Computed values

When α-BeSO$_{4}$ is calculated with PBEsol, the mean electron effective mass is 0.61 m_e.

When AlGaN$_{2}$ [Pmc2$_{1}$] (under uniaxial strain of -3% in the [010] direction, other dimensions fixed) is calculated with r2SCAN, the mean electron effective mass is 0.27 m_e.

When In$_{5}$P$_{4}$As [I$\bar{4}$] is calculated with PBE+D3, the mean electron effective mass is 0.03 m_e.

When CdCs$_{2}$Se$_{2}$O$_{6}$ [R$\bar{3}$m] (biaxially strained by -1.5% in the (10$\bar{1}$0) plane) is calculated with LDA, the mean electron effective mass is 0.62 m_e.

When an ultrathin sheet of GaSe is calculated with PBE+D3(BJ), the mean electron effective mass is 0.16 m_e.

We ran optB88-vdW on MgGeO$_{3}$ [C2/c] and found that its mean electron effective mass is 0.36 m_e.

We ran PBE on TiZrHf$_{2}$O$_{8}$ [I$\bar{4}$2m] (+1.6% [100] uniaxial strain) and found that its mean electron effective mass is 2.72 m_e.

We ran PBE on GeO$_{2}$ [C222$_{1}$] (+2% biaxial strain parallel to (001), zero out-of-plane strain) and found that its mean electron effective mass is 0.71 m_e.

We ran PBE+D3(BJ) on Mo4SSe7 [Cm] (remark: doubtful) and found that its mean electron effective mass is 0.53 m_e.

We ran r2SCAN on low-temperature Li$_{3}$AsO$_{4}$ and found that its mean electron effective mass is 0.62 m_e.

When NbCu$_{3}$Se$_{2}$S$_{2}$ [Cmm2] (biaxially strained by +0.5% in the (001) plane) is calculated with LDA (remark: doubtful), the mean electron effective mass is 1.08 m_e.

We ran r2SCAN on a sheet of SnSe2 (+1.5% biaxial strain in its plane) and found that its mean electron effective mass is 0.34 m_e.

We ran r2SCAN on CuBO$_{2}$ [P2$_{1}$/c] and found that its mean electron effective mass is 1.19 m_e.

When a sheet of In4TeSeS2 is calculated with PBEsol, the mean electron effective mass is 0.20 m_e.

We ran PBE on MgSrF$_{4}$ [Cmc2$_{1}$] (biaxially strained by +1% in the (001) plane) and found that its mean electron effective mass is 0.54 m_e.

When ZrPCl [P$\bar{4}$m2] (under 0.5 GPa pressure) is calculated with TPSS, the mean electron effective mass is 0.25 m_e.

When defect chalcopyrite Ga$_{2}$ZnS$_{4}$ (-0.5% [100] uniaxial strain) is calculated with r2SCAN, the mean electron effective mass is 0.25 m_e.

When Al$_{2}$InScN$_{4}$ [Pm] is calculated with PBEsol, the mean electron effective mass is 0.29 m_e.

We ran PBEsol on SnHfO$_{4}$ [Cmmm] (-2% [010] uniaxial strain) and found that its mean electron effective mass is 0.33 m_e.

When Sr2HfZrO6 [P21/c] is calculated with PBEsol, the mean electron effective mass is 0.67 m_e.

When GeSi$_{2}$O$_{6}$ [C2] is calculated with r2SCAN, the mean electron effective mass is 0.53 m_e.

When MoSeS [P$\bar{3}$m1] is calculated with LDA, the mean electron effective mass is 0.59 m_e.

When ScLaB$_{2}$Se$_{6}$ [R$\bar{3}$] (using the LaScB$_{2}$S$_{6}$ cell parameters) is calculated with r2SCAN, the mean electron effective mass is 0.83 m_e.

We ran PBEsol on HfGe$_{2}$SiO$_{8}$ [Cmmm] and found that its mean electron effective mass is 0.33 m_e.